Computed values

Calculations on Ir8Ni (I4/mmm) with GFN1-xTB (tight binding) (remark: without LO-TO splitting) yield a highest optical phonon frequency at Γ of 156 cm⁻¹.

Calculations on PbZrS3 (Pm-3m) with DFT (LDA) (remark: without LO-TO splitting) yield a highest optical phonon frequency at Γ of 379 cm⁻¹.

With EAM (force field), we obtain for Pd4PtNi5 (C2/m) (remark: without LO-TO splitting) a highest optical phonon frequency at Γ of 255 cm⁻¹.

Calculations on MnRu2Zn (Fm-3m) with MACE-MPA-0 (machine-learned potential) (remark: not the ground state; without LO-TO splitting) yield a highest optical phonon frequency at Γ of 226 cm⁻¹.

Calculations on BaGd2Se3 (P-3m1) with DFT-PBEsol (remark: not the ground state; without LO-TO splitting) yield a highest optical phonon frequency at Γ of 179 cm⁻¹.

Calculations on Zn4MnSe4Te (I-4) with PET-OMat-S (machine-learned potential) (remark: without LO-TO splitting) yield a highest optical phonon frequency at Γ of 210 cm⁻¹.

Calculations on SrPdNiZn5 (Imm2) with PET-OMat-S (machine-learned potential) (remark: without LO-TO splitting) yield a highest optical phonon frequency at Γ of 253 cm⁻¹.

With PBEsol+D3, we obtain for GeSSe (Ima2) (remark: without LO-TO splitting) a highest optical phonon frequency at Γ of 412 cm⁻¹.

Calculations on MgCd2Se3 (P3m1) with DFT-PBEsol (remark: without LO-TO splitting) yield a highest optical phonon frequency at Γ of 288 cm⁻¹.

With DFT (LDA), we obtain for CuCNTe (P63mc) (remark: without LO-TO splitting) a highest optical phonon frequency at Γ of 2157 cm⁻¹.

With PET-OMAD-S (machine-learned potential), we obtain for Mo2P (I4/mcm) (remark: without LO-TO splitting) a highest optical phonon frequency at Γ of 406 cm⁻¹.

Calculations on Ba2ZrNbO6 (P4/mmm) with SevenNet-l3i5 (machine-learned potential) (remark: without LO-TO splitting) yield a highest optical phonon frequency at Γ of 653 cm⁻¹.